Computed values

Task: estimate the r2SCAN result for Sc4SnSbO [#63].
Answer: Sc 3d partial density of states at the Fermi level per eV per Sc atom 0.95, Sn 5s partial density of states at the Fermi level per eV per Sn atom 0.003, Sn 5p partial density of states at the Fermi level per eV per Sn atom 0.11, Sb 5s partial density of states at the Fermi level per eV per Sb atom 0.003, Sb 5p partial density of states at the Fermi level per eV per Sb atom 0.067 and O 2p partial density of states at the Fermi level per eV per O atom 0.031

Task: estimate the r2SCAN+U result for Ba4YCo3O12 [#8].
Answer: me* along b 3.5 m₀ and electron effective mass along [100] 20 m₀

Q: What does HSE06 give for FeGe2F6 [#15]?
A: The calculated minimum direct energy gap is 1.94 eV.

Q: What does r2SCAN give for Ba9In3N2 [#194]?
A: The N(EF) is 0.64 per eV per atom.

Q: What does r2SCAN shifted to the HSE06 gap give for thomsenolite (NaCaAlF6·H2O)?
A: The static refractive index n(0) is 1.42, the optical permittivity ε_opt is 2.01, the RI at 589 nm is 1.42, the birefringence in the long-wavelength limit is 0.013, the 589 nm birefringence is 0.013 and the Abbe number Vd is 120.
In experiments on it, the refractive index is 1.414 (thomsenolite, single crystal, at 589 nm, monoclinic) and the size of the birefringence is 0.008 (thomsenolite, single crystal, at 589 nm).

Q: What does r2SCAN give for Y2Pd6Si [#225]?
A: The N(EF) is 0.37 per eV per atom.

Q: What does r2SCAN shifted to the HSE06 gap give for Bi2(O2)F6 [P21/c]?
A: The direct optical absorption onset E_onset at 1 μm⁻¹ is 4.37 eV, the calculated offset of the absorption onset above the band gap is 0.13 eV, the direct optical absorption onset E_onset at 10 μm⁻¹ is 6.92 eV, the coefficient of direct absorption for 589 nm light is 0.00 per μm and the ideal solar cell efficiency for a 0.5 μm thick absorber with direct absorption only is 0.0 %.

Task: estimate the r2SCAN result for Zr11Co4Ga9 [#65].
Answer: minimum Zr–Co interatomic distance 2.53 Å, minimum Co–Ga interatomic distance 2.63 Å and minimum Zr–Ga interatomic distance 2.84 Å

Q: What does r2SCAN give for Nb12GaSn3 [Pmmm]?
A: The L* is 80, the CIELAB a* is 2, the b* is 1 and the C* (CIELAB color) is 2.

Task: estimate the r2SCAN+U result for KFeIrO6 [#5].
Answer: net spin moment 0.00 μ_B/atom

Q: What does r2SCAN give for LaNi4Cu8 [#139]?
A: The Cu 3d electron count per atom (filled states) is 9.7 and the centre of gravity of the occupied Cu 3d states with respect to the Fermi energy is -3.05 eV.

Q: What does r2SCAN give for ScHfFeIr [#216]?
A: The volume is 16.2 Å3/atom.